* hydroxylated (101) face of α-cristobalite SiO₂ with 4.9 OH nm⁻² present as single silanols, band of the Si-O stretch of OH bonded to Si (the higher in wavenumber of 2 such; one mode per cell) at the reacting site after the step O-SiMe3* + ZrCp(NMe2)3 → O-Zr(C5H5)(NMe2)2* + SiMe3(NMe2) (earlier: SiMe3(NMe2) binds at O-H and loses NMe2 as HNMe2), in-plane cell area of 1.6 nm²: r2SCAN+rVV10 (remark: the product may have lower forms) bond length averaged over the stretching bonds 1.609 Å, Cartesian interatomic force constant along the bond 27.7 eV/Å²
* HfZrO₄ (Pc, no. 7), N–N defect pair (N_O–N_O), chemically ordered alloy, most stable configuration at every charge state: r²SCAN (remark: the supercell may bias an open shell's anisotropy; not checked against measurements) dE_f/dε_∥ ((001) biaxial strain, tension positive, charge state +1, EF = E_VBM) -61 meV/%, dE^f/dε under [100] uniaxial tension, charge state +1, EF = EV 18 meV/%
* corundum (Al₂O₃), F–Mg defect pair (F_O–Mg_Al), charge -1, spin 1/2, about C1 symmetry, nucleus: F with 1 Al at 1.73 Å and 1 Mg at 1.94 Å, part of the defect, 2.62 Å from the atom with the most spin: r2SCAN on HSE06 geometries (remark: this charge is never the stable one) N↑ − N↓ in the atom's Voronoi cell 0.161 electrons
* one Ag adatom at the triangular-microfaceted B step of the Ru(0001) surface: RPBE (remark: the same calculation in r2SCAN+rVV10 missed its lab check on barriers) Ea for hopping on the upper terrace 0.059 eV, barrier to adatom hopping along the ascending step edge, on the lower terrace side 0.319 eV, step-edge crossing barrier for a downward hop, referenced to the adatom at the upper edge 0.433 eV, Ehrlich–Schwoebel barrier for hopping (step-descent saddle energy minus terrace saddle energy) 0.420 eV
* zinc blende AlN co-doped with 12.5% Ca and 12.5% Sn on the cation sites, fully relaxed, single Al₃₆Ca₆Sn₆N₄₈ SQS: r2SCAN+rVV10 mean Bader charge on Al atoms 2.48 e, mean Bader charge on Sn atoms 1.96 e, mean Bader charge on Ca atoms 1.43 e, mean Bader charge on N atoms -2.29 e
* In-Ga-Zn oxide (amorphous, 4:1:1 metal atomic ratio), O atom (bonded to 3 In and 1 Ga; 3.08 Å from the defect) at an O vacancy (charge 0; the missing O was bonded to 3 In; nearest metals In at 1.7 Å, In at 2.1 Å, In at 2.5 Å, In at 3.1 Å and In at 3.1 Å): LAK on r2SCAN geometries (remark: such values missed their lab check; a learned potential made the glass; it may ionize in a larger cell) nuclear quadrupole coupling constant C_Q of ¹⁷O -1.85 MHz
* Ga-Zn-O in the amorphous phase (Ga:Zn at. ratio 1:2), 10 non-hydroxyl O atoms (those within 4 Å of the defect) at interstitial H (charge +1; as a hydroxyl; nearest metals Zn at 2.3 Å, Zn at 2.4 Å, Ga at 2.5 Å, Zn at 2.8 Å and Zn at 3.0 Å): r²SCAN (remark: not checked against measurements; a learned potential made the glass; without the cell's charged background, about 0.2 eV higher per unit of positive charge) average O 1s XPS binding-energy shift (initial-state approximation, referenced to the same atoms without the defect) -0.03 eV
* gaseous AcOH, name: acetic acid: G0W0@ωB97X-D3(BJ)//ωB97X-D3(BJ) vertical ionization energy from occupied level 7 (counted from the HOMO, degenerate levels as one) 16.8 eV, vertical ionization energy from occupied level 8 (counted from the HOMO, degenerate levels as one) 17.2 eV
* monoclinic Ga₂O₃, Zr–vacancy defect pair (Zr_Ga–V_Ga), 4-fold O-coordinated Ga site (mean distance 1.84 Å) and 4-fold O-coordinated Ga site (mean distance 1.84 Å), total magnetic moment 1 μB for q = +1 and 2 μB for q = 0, metastable configuration for q = +1: HSE (remark: it has rearranged away from the named sites; one charge is never the lowest (negative U); may be a broken-symmetry spin state; its two charges lie on unlike sites) E(+1/0) - E_VBM 0.36 eV, donor ionization energy (+1/0) 3.85 eV
* amorphous InGaZnO₄ with a low mass density of 5.24 g cm⁻³, O atom (neighbours Zn at 1.92 Å (which has 4 O), Zn at 2.00 Å (4 O), In at 2.21 Å (5 O), In at 2.23 Å (6 O)), quenched sample no. 5, free of defects, convolved with a 1 eV broadening function, energies calibrated on the observed peak of ZnO: r2SCAN with a full core hole (remark: not checked against measurements; a learned potential made the glass) O K-edge XANES peak height (absolute cross section, peak 1 of 2) 1.14 Mb, O K-edge XANES peak height (absolute cross section, 2nd of 2 peaks) 0.75 Mb
* wurtzite AlN:O with 6.25% anion-site substitution and 2.08% of cation sites vacant for charge compensation, (0001) film at +2% biaxial strain, Al47N45O3 cell, lowest unconstrained path found for polarization reversal in 48 formula units: LDA (remark: not checked against measurements) energy barrier to polarisation reversal, ΔEb 75.1 meV per formula unit
* SiFN(CH₃)₂* dissociation to N(CH₃)₂* + SiF* on Mo₅Si₃(110)-Si: optB88-vdW//rev-vdW-DF2 (remark: the same calculation in rev-vdW-DF2 missed its lab check) activation energy from the adsorbed reactant 1.03 eV
* Hf₀.₅Zr₀.₅O₂, tetragonal, S.G. P42/nmc, cation sites 6.25% Ga and 6.25% P, fully relaxed, single Hf₁₄Zr₁₄Ga₂P₂O₆₄ SQS: r2SCAN+rVV10 (remark: the tetragonal cell is distorted, and is tetragonal only on average) effective coordination number of P 4.0, average bond distance of P to its bonded neighbors 1.560 Å, effective coordination number of O 3.0, average bond distance of O to its bonded neighbors 2.043 Å
* polar orthorhombic (Pca21) Hf0.5Zr0.5O2 with Mg on 6.25% of the cation sites and compensating vacancies on 3.12% of the O sites, (001) film at +2% biaxial strain, one quasi-random Hf15Zr15Mg2O62 cell, uniform polarization reversal with oxygen crossing the cation planes, through Pbcm: r2SCAN+rVV10 (remark: not checked against measurements) energy barrier to polarisation reversal, ΔEb 158.4 meV per formula unit, energy of the switched state referenced to the as-built state, dopants staying on the same sites 19.4 meV per formula unit, half the switched polarization along c 70.4 μC/cm²
* hydroxylated m-ZrO₂(001) with 7.5 bridging OH per nm², reaction O-Zr(C5H5)(NMe2)2* + H2O → O-Zr(C5H5)(NMe2)(OH)* + HNMe2 (co-reactant's ligand exchange; following O-H* + ZrCp(NMe2)3 → O-Zr(C5H5)(NMe2)2* + HNMe2; the grafted Zr is bonded to two O and one OH of the surface), in-plane supercell area of 1.07 nm²: r2SCAN+rVV10 (remark: not checked against measurements) adsorption energy E_ads of the reactant (negative = exothermic) -0.95 eV, energy of the separated products relative to the separated reactants -0.46 eV, ΔE from infinitely separated reactants to infinitely separated products for the best of the sites tested -1.26 eV, ΔE_rxn from separated reactants to products still adsorbed on the surface -1.33 eV, desorption energy of the gas-phase product 0.86 eV
* oxygen vacancy with an added hydrogen atom near the interface of HfO₂ deposited on GaN(0001), 0.8 Å into amorphous HfO₂ from interface 1 (Ga face, (0001), of GaN): r²SCAN (remark: one site in one model; shallow levels aren't counted; the passivant doesn't stay bonded at the defect; includes a wider rearrangement of the stack) thermodynamically stable charge state for EF at the GaN valence band maximum 3 e, thermodynamically stable charge state at EF = E_CBM in GaN 1 e
* water attack on cluster-modeled SiO₂ (Si(OH)₃-OSi(OH)₂F) with Si-O bond rupture in aqueous solution, associative reaction in pure water with 3 more waters included explicitly: r2SCAN-D4/SMD//B3LYP-D4 (remark: this method missed its lab check) reactant-complex free energy at 25 °C, referenced to the free reactants -9.8 kJ/mol, ΔG_TS1 relative to the sum of the isolated reactants (Si–O bond making, T = 25 °C) 44.8 kJ/mol, ΔG of the first intermediate (adduct) vs. separated reactants at 25 °C 43.0 kJ/mol, Gibbs free energy of the second intermediate (adduct) relative to the separated reactants at 25 °C 63.2 kJ/mol, ΔG of the product complex vs. separated reactants (25 °C) 6.1 kJ/mol
* polar orthorhombic (Pca21) Hf₀.₅Zr₀.₅O₂ with Ti on 12.5% of the cation sites, (001) film, +2% biaxial strain, Hf₁₄Zr₁₄Ti₄O₆₄ SQS cell, homogeneous polarization switching with polar and spacer layers interchanged: r2SCAN+rVV10 mean anion displacement between the two polarization states, relative to the cations 0.428 Å, average effective charge carried by an anion during switching -1.86 e
* alpha-quartz GeO2 (P3121), F on O's site next to Si on Ge's site, charge 0, spin 1/2, about C1 symmetry, nucleus: Ge with 3 O at 1.77 to 1.78 Å, with the most spin: r2SCAN on HSE06 geometries (remark: this charge is never the stable one; the isotropic part lacks core polarization) isotropic ⁷³Ge hyperfine constant -747 MHz, ⁷³Ge anisotropic hf coupling A_aniso (A∥ = A_iso + 2A_aniso) -18.9 MHz
* aqueous Ta-O scission with F⁻ as the etching species (TaO(OH)₂-OTaO(OH)₂ cluster for Ta₂O₅), microsolvated by 3 extra waters, 1 mol/L etchant, metal binds the entering ligand first: ωB97M-V/SMD//B3LYP-D4 (remark: this method missed its lab check; includes the metal's uptake of water; the metal may hold too few waters; forms with a further bridge, which can be much lower, were left out) reactant-complex free energy at 25 °C, referenced to the free reactants -63.7 kJ/mol, ΔG_TS1 relative to the sum of the isolated reactants (Ta–F bond making, T = 25 °C) -54.4 kJ/mol, free energy at 25 °C of the intermediate with the bond unbroken and a new non-aqua ligand on the metal centre, relative to the isolated reactants -117.1 kJ/mol, relative free energy of TS2 at 25 °C (Ta-O cleavage, separated reactants taken as zero) -55.3 kJ/mol
* Ba/Nb co-substituted HfO₂ (monoclinic, P21/c) with cation fractions of 6.25% and 12.5%, respectively, fully relaxed, single Hf₂₆Nb₄Ba₂O₆₄ SQS: r2SCAN+rVV10 (remark: not checked against measurements) energy relative to the polar orthorhombic Pca2_1 phase -50.7 meV per formula unit
* amorphous HfO₂ bearing 6.7 surface OH per nm², recoil ejection of Hf(OH) from the surface, whole Hf(OH) group kicked along the outward surface normal, 6 Hf–O bonds to the surface, group's Hf atom 2.22 Å below the topmost atom, 1.19 nm² cell, 0 K: r²SCAN (remark: not checked against measurements; a learned potential made the glass) energy cost of removing a neutral Hf(OH) group with both fragment and surface held rigid 20.17 eV
* amorphous Ga-Zn oxide (Ga:Zn = 2:1), Zn atom (bonded to 4 O; 3.34 Å from the defect) at an O vacancy with two H 3.4 and 5.8 Å away (charge +2; as one H on metal and a hydroxyl; the missing O was bonded to 2 Ga and 1 Zn; the metals nearest to the vacant site are Ga at 1.7 Å, Ga at 2.0 Å, Zn at 2.2 Å, Ga at 3.3 Å and Zn at 3.4 Å): r²SCAN (remark: not checked against measurements; a learned potential made the glass; includes a lasting rearrangement of the glass; without the cell's charged background, about 0.2 eV higher per unit of positive charge; with the core hole its sign may differ) initial-state Zn 1s binding energy relative to the average for zinc in the defect-free film -0.10 eV, initial-state Zn 1s core-level binding energy shift relative to the same atom in the defect-free structure 0.11 eV
* the gas-phase protolysis B(CH3)3 + CH3C(O)OH → B(CH3)2(OC(CH3)(O)) + CH4: transition-state theory with Eckart tunneling on PW6B95-D3(BJ)//ωB97X-D3(BJ) (remark: the same calculation in ωB97M-V missed its lab check on rates) decadic logarithm of the reaction rate constant in cm³ per molecule per second at 100 °C in the high-pressure limit -20.1, decadic logarithm of the reaction rate constant in cm³ per molecule per second at 200 °C in the high-pressure limit -19.2, decadic logarithm of the reaction rate constant in cm³ per molecule per second at 300 °C in the high-pressure limit -18.5, decadic logarithm of the reaction rate constant in cm³ per molecule per second at 400 °C in the high-pressure limit -17.9